Simulation summary

* an adatom of H on free-standing monolayer WSe2 (2H) under 2% biaxial compression: HSE (remark: the same atoms are lower as another defect; not checked against measurements) uncharged-defect formation energy (μ from H2 gas) 2.05 eV
* amorphous multicomponent oxide with In, Ga and Zn cations in a mole ratio of 1:1:2, O atom (neighbours Zn at 1.88 Å (which has 3 O), Zn at 1.98 Å (4 O), Zn at 2.07 Å (4 O), In at 2.17 Å (6 O); 3.48 Å from the defect) at an O vacancy with one H 4.3 Å away (charge -1; as H on metal; the missing O was bonded to 2 In and 2 Zn; the metals nearest to the vacant site are In at 1.7 Å, Zn at 1.9 Å, Zn at 2.0 Å, Zn at 2.6 Å and Zn at 3.3 Å): LAK on r2SCAN geometries (remark: such values missed their lab check; a learned potential made the glass; it may ionize in a larger cell; metals trap two of the electrons, and in HSE06 such forms are almost never as stable as charge +1; includes a lasting rearrangement of the glass) ¹⁷O quadrupole coupling constant (C_Q) 1.78 MHz, asymmetry parameter η of the electric field gradient tensor 0.42
* shorted capacitor of polar (Pca21) Hf0.5Zr0.5O2 (001) on Ti-ended TiN(111) and under Ta(110), 8 cation planes thick, ordered alloy, rock-salt TiN and bcc Ta strained to fit the film, abrupt single-domain model, polarization counted from cubic fluorite, polarized away from the top interface: PBEsol with a finer k-mesh on r2SCAN+rVV10 geometries (remark: the same calculation in HSE06 missed its lab check; the film became distorted at an interface) conduction-band offset from the electrode Fermi level (P away from the interface) 0.90 eV, Schottky barrier for electrons ΦBn (P toward the contact) 0.31 eV, hole barrier height for polarization directed away from the interface 3.11 eV, p-type Schottky barrier with polarisation pointing towards the interface 3.69 eV
* TiSi (Pnma), free-standing 1.02 nm diameter [010] nanowire, 20 atoms per repeat, as Ti10Si10: r²SCAN (remark: magnetic here, unlike the bulk, perhaps spuriously; another spin state competes) highest atom-resolved magnetic moment 1.17 μB, min. on-site moment μ_min (negative if antiparallel to μ_max) -0.96 μB, signed sum of atomic magnetic moments in the 20-atom cell 0.56 μB
* amorphous In-Ga oxide (In:Ga = 1:2), O atom (bonded to 3 In; 3.52 Å from the defect) at interstitial H (charge -1; as a hydroxyl; nearest metals Ga at 2.5 Å, In at 2.6 Å, Ga at 2.8 Å, In at 2.9 Å and Ga at 2.9 Å): r²SCAN (remark: such values missed their lab check; a learned potential made the glass; metals trap two of the electrons, and in HSE06 such forms are almost never as stable as charge +1; includes a lasting rearrangement of the glass; the sign means little, as η is near 1) ¹⁷O quadrupole coupling constant (C_Q) 4.83 MHz, asymmetry parameter η of the electric field gradient tensor 0.92
* amorphous ternary oxide containing indium and gallium in a mole ratio of 1 to 5, Ga atom (with a share of the trapped electrons; neighbours O at 1.85, 1.91 and 1.92 Å; nearest metal Ga at 2.42 Å; 1.53 Å from the defect) at an O vacancy (charge 0; the missing O was bonded to 3 Ga; nearest metals Ga at 1.5 Å, Ga at 1.6 Å, Ga at 2.3 Å, In at 3.5 Å and Ga at 3.7 Å): r²SCAN (remark: not checked against measurements; a learned potential made the glass; with the core hole its sign may differ) initial-state gallium 1s core-electron binding energy minus its mean value in the film without defects 0.23 eV, initial-state ΔBE(Ga 1s) vs. the same atom without the defect 0.18 eV
* bixbyite In2O3, N–vacancy complex (N(O)–V(In)), charge +1, spin 1/2, on the In site with 6 O at a mean 2.19 Å, about C1 symmetry, nucleus: In with 5 O at 2.08 to 2.22 Å, 3.43 Å from the atom with the most spin: HSE (remark: this charge is never the stable one) spin density integrated over the atom's Voronoi cell 0.002 electrons, p-orbital spin population in the atom's PAW sphere 0.001 electrons
* hydroxylated monoclinic HfO2 (-111) facet with 2.3 terminal OH and 2.3 μ-OH groups per nm², O atom (in Br2HHfO; bonded to H and Hf, and to Hf of the surface) of the adsorbed product of the step O-HfBr3* + H2O → O-HfBr2(OH)* + HBr (earlier: HfBr4 binds at O-H and loses Br as HBr), adsorbed at an areal density of 0.76/nm²: r2SCAN+rVV10 (remark: the product may have lower forms) length of the O–H bond 0.96 Å, length of the O–Hf bond 2.03 Å, d(O–Hf_surf) 2.17 Å, vertical position with respect to the top non-H surface atom prior to adsorption 0.6 Å
* reaction H2* → 2 H* on Al/Cu-terminated θ-CuAl2(101): harmonic transition-state theory on RPBE//rev-vdW-DF2 (remark: only an estimate, as no saddle converged) log10(kf/s⁻¹) at 200 °C 2.0, log10(kf/s⁻¹) at 300 °C 3.3, log10(kf/s⁻¹) at 400 °C 4.3, log10 kb (s⁻¹ per site, unit coverages) at 300 °C 3.6, log10 of the reactive sticking probability at 300 °C -8.6
* Hf0.5Zr0.5O2:Ba (Pca2₁, 3.12% cation-site substitution, 1.56% of O sites vacant for charge balance), biaxially strained (+2%) (001) film, single Zr16Hf15BaO63 SQS, coherent polarization reversal by exchange of the polar and nonpolar spacer layers: r2SCAN+rVV10 (remark: not checked against measurements; the path passes a structure below both polar states) energy barrier to polarisation reversal, ΔEb 23.0 meV per formula unit
* SrTiO3(001) (tetragonal, TiO2-terminated), bare before adsorption of 5.0 HF per nm², surface area of 1.21 nm² per cell: RPBE//r2SCAN+rVV10 (remark: a rebuilt layer, which a real surface needn't reach) change in vacuum level on surface modification, aligned to the potential in the slab interior 0.40 eV
* R3m InGaZnO4 with 11.1% of the Zn atoms replaced by Re (1.4×10²¹ cm⁻³), crystal with Ga and Zn in separate layers, periodic array of neutral dopants, at the undoped r2SCAN lattice, second-lowest competing form, site symmetry m: r²SCAN (remark: not checked against measurements) energy relative to the preferred form with site symmetry 1 0.24 eV, mean NN distance dNN of Re 2.035 Å, shortest distance from Re to an atom in its first coordination shell 1.965 Å, longest first-neighbour distance around the rhenium atom 2.157 Å, displacement Δr of Re relative to the host lattice site 0.16 Å
* [Ti(C6H4O2)(H2O)4]⁺ in aqueous solution, octahedral, doublet, ligand bound by 2 phenolic O; ligand, in any protonation state: catecholate: B3LYP-D4/C-PCM with no outer waters max. harmonic vib. freq. 3824 cm⁻¹
* CaF2 (Fm-3m), diffusion of the Li(Ca)-V(Ca) complex, path: the lowest for long-range travel, charge -3: r²SCAN (remark: the pair may not be bound; not checked against measurements) diffusion barrier 1.74 eV, migration volume (positive if pressure raises the barrier) 7.6 Å³, lowest slope of migration energy vs. tensile biaxial strain in the (001) plane among hop orientations -155 meV/%, dE_m/dε for in-plane biaxial strain, (001) plane (ε > 0 in tension, max. over orientations) 50 meV/%, smallest signed change in migration barrier per unit tensile strain over all orientations, uniaxial stress along [110] -65 meV/%, upper limit over orientations of the slope of hopping barrier versus tensile strain, uniaxial loading along [110] 60 meV/%
* Cu2O (Pn-3m), Na on Cu's site next to a vacancy of Cu, charge -1: r²SCAN ⟨q_Bader⟩ over 2 O atoms at 2.2 Å from the defect centre -1.11 e, ⟨q_Bader⟩ over 2 O atoms at 2.3 Å from the defect centre -1.11 e, ⟨q_Bader⟩ over 4 Cu atoms at 2.8 Å from the defect centre 0.52 e, ⟨q_Bader⟩ over 4 Cu atoms at 3.3 Å from the defect centre 0.53 e, ⟨q_Bader⟩ over 4 Cu atoms at 3.9 Å from the defect centre 0.54 e
* B4C (Cm), Ar at an interstitial site (Ar(i)): r2SCAN with HSE06 band edges (remark: the carriers may be the host's own; a lower state may be missing; the guest may have taken a host atom's site) zero-phonon line (ZPL) for electron capture at q = +2 2.03 eV, Franck-Condon shift dFC for capture of an electron by a center of charge +2 0.31 eV, mean phonon energy Eph for capture of an electron by the +2 charge state 65 meV, lower bound on the electron–phonon coupling strength (Huang–Rhys S) for electron capture at defect charge +2 4.8, classical barrier for nonradiative electron capture in the +2 charge state 2.34 eV, FWHM at 300 K of the luminescence from electron capture by a centre of charge +2 0.36 eV
* MgO (Fm-3m), vanadium (V, which isn't a vacancy) on Mg's site, charge +2, spin 1/2, about D4h symmetry, nucleus: V with 6 O at 1.90 to 1.99 Å, part of the defect and with the most spin: DD-PBE0 on HSE06 geometries spin density integrated over the atom's Voronoi cell 0.970 electrons
* protonolysis reaction InClI2(g) + HI(g) → InI3(g) + HCl(g): ωB97X-D3(BJ) ΔS_rxn at 298 K and 1 bar -14.1 J/(mol K), ZPE correction to ΔH_rxn 2.3 kJ mol⁻¹
* Si(110)–SiO2 interface, O atom (bonded to 2 Si at 1.62 Å with an angle of 127°; 2.2 Å from the defect's centre; 5.3 Å into the amorphous SiO2 from the interface) at a Si dangling bond (backed by three O) with added Cl (charge 0; 4.6 Å into the amorphous SiO2 from the interface) in a stack: PBEsol ΔSCF on HSE06 geometries (remark: atoms' shifts narrowly missed their lab check; one small model of the interface) XPS binding-energy shift of O 1s from the same atom's defect-free value 0.18 eV, initial-state contribution to the O 1s core-level shift relative to the same atom without the defect 0.19 eV, final-state (screening) contribution to the O 1s binding energy shift relative to the same atom in the defect-free structure -0.01 eV
* diamond cubic Si, Pt–Sn complex (Pt(Si)–Sn(Si)), charge -1, spin 1/2, about C1 symmetry, nucleus: Si with 4 Si at 2.31 to 2.36 Å, 3.88 Å from the atom with the most spin: HSE (remark: sensitive to the k-mesh) spin density integrated over the atom's Voronoi cell 0.019 electrons, PAW-sphere s spin population of the atom 0.003 electrons, p-orbital spin population in the atom's PAW sphere 0.008 electrons
* MoC (P-6m2), Ga migration by the vacancy mechanism, on Mo's site, paired with a vacancy of Mo: RPBE on r2SCAN geometries (remark: not checked against measurements; the host rearranges differently round the pair and the lone vacancy) impurity–vacancy binding energy (positive if attractive) 0.76 eV
* the reaction IrCp(CO)2* → Ir(cyclo[CCHCHCHCH])(CO)2* + H* on Si-terminated IrSi(011) (axes b < a < c): harmonic transition-state theory on r2SCAN+rVV10//rev-vdW-DF2 (remark: the same calculation in rev-vdW-DF2 missed its lab check on barriers; an adsorbate's ring lies on the surface, and has nearly left its metal) log10 kb (s⁻¹ per site, unit coverages) at 300 °C -0.5
* 3-atom zinc nucleus on the clean ZrN(100) surface, lowest-lying isomer found, unreacted with the support: GGA-PBEsol (remark: the same calculation in r2SCAN+rVV10 missed its lab check) Eb = [n E_adatom/slab − E_cluster/slab − (n − 1) E_slab]/n 0.23 eV, energy per atom relative to the bulk metal 0.65 eV, per-atom atomization energy of the supported cluster, to free atoms and the bare surface 0.94 eV
* amorphous Ga-Zn oxide (Ga:Zn = 5:1), O atom (bonded to 3 Ga; 3.50 Å from the defect) at an O vacancy (charge 0; the missing O was bonded to 3 Ga; nearest metals Ga at 1.5 Å, Ga at 1.7 Å, Ga at 2.9 Å, Ga at 3.0 Å and Zn at 3.5 Å): r²SCAN (remark: not checked against measurements; a learned potential made the glass; with the core hole its sign may differ) initial-state oxygen 1s core-electron binding energy minus its mean value in the film without defects 0.19 eV, initial-state ΔBE(O 1s) vs. the same atom without the defect -0.24 eV
* bilayer of a-Al2O3 on top of a-In3GaZn2O8, O atom (bonded to 1 H at 1.00 Å, 1 Zn at 2.00 Å and 2 In at 2.12 to 2.49 Å; bonded to the added H; 6.6 Å into the amorphous In3GaZn2O8 from the other interface) at W on In's site with added H (charge +3; spin moment 1 μB; 7.0 Å into the amorphous In3GaZn2O8 from the interface) in a stack: HSE06 ΔSCF (remark: atoms' shifts narrowly missed their lab check; one small model of the interface; the mean of any spin-split line; includes a wider rearrangement of the stack) XPS binding-energy shift of O 1s from the same atom's defect-free value 2.70 eV
* hexagonal GaN, Cd–Si complex (Cd(Ga)–Si(Ga)), energetically preferred configuration in each charge state: DD-r2SCAN (remark: not checked against measurements) (+/0) thermodynamic transition level above the valence band edge 0.39 eV, pressure coefficient of ε(+1/0) − EV -4 meV/GPa, shift per unit pressure of the (+1/0) trap depth measured from the conduction band edge, EC − ET 41 meV/GPa
* clean mixed-dimer 2×4 reconstruction of InP(001), reaction SbH3(g) → SbH2* + H* (dissociative adsorption; SbH2 goes to the In atom and H to the P atom) at the two atoms of one dimer (bare In and bare P), in-plane supercell area of 2.77 nm²: transition-state theory on r2SCAN+rVV10 (remark: this method missed its lab check on barriers) log_10 r for barrier crossing from the gas phase (r in s⁻¹ per unoccupied site, p = 1 Torr, T = 400 °C) 1.1, log_10 r for barrier crossing from the gas phase (r in s⁻¹ per unoccupied site, p = 1 Torr, T = 550 °C) 1.5, log_10 r for barrier crossing from the gas phase (r in s⁻¹ per unoccupied site, p = 1 Torr, T = 700 °C) 1.7, log10(k/s⁻¹) from the adsorbed state at 400 °C 6.9, log10(k/s⁻¹) from the adsorbed state at 550 °C 7.8, log10(k/s⁻¹) from the adsorbed state at 700 °C 8.5
* F-terminated m-ZrO2(-111) (18.0 F nm⁻²), reaction Zr(OiPr)* + 3 F* → Zr vacancy + ZrF3(OiPr)(g) at a top Zr atom (originally bonded to 6 F; already out on the surface, 6.4 Å from its lattice site), with surface reconstruction, 1.33 nm² surface cell: r2SCAN+rVV10 (remark: not checked against measurements; includes a rearrangement of the surface; the surface has many rebuilt forms, and lower ones may exist; the surface is metastable, as it has a lower form) energy required for desorption of the etch product 2.90 eV
* Q³ α-cristobalite SiO2(101) surface (4.9 SiOH nm⁻²), band of the rock of NH2 bonded to N (mixed with the bend of NH bonded to Mo and N; one mode per cell) at the reacting site after the step O-MoCl4* + N2H4 → O-MoCl3(NHNH2)* + HCl (earlier: MoCl5 binds at O-H and loses Cl as HCl), in-plane cell area of 1.6 nm²: r2SCAN+rVV10 (remark: the product may have lower forms) contrib. of named motion to band 67 %
* W (Im-3m), randomly placed Zn atoms on W sites, 6.0 per 100 lattice sites: GGA-PBEsol density ρ 19.0 g cm⁻³, ΔV/V0 vs. the defect-free crystal with equal site count (uncertainty ≥ 0.5 percentage points) -0.7 %
* the reactant complex of the gas-phase protolysis MoCl3F2 + HF → MoCl2F3 + HCl, doublet: ωB97X-D3(BJ) relative entropy at 298 K and 1 bar (vs. separated reactants) -126.4 J/(mol K), Hirshfeld fragment charge (first reactant) -0.11 e, α minus β electron population on the first reactant's atoms 0.99
* calcium- and germanium-codoped wurtzite GaN, with 4.17% and 4.17% of cation sites occupied, respectively, zero pressure, single Ga44Ca2Ge2N48 SQS realization, lowest switching path found with all atoms free to move independently, 48 f.u.: HSE06 on r2SCAN+rVV10 geometries calculated Eg (at the transition state) 3.01 eV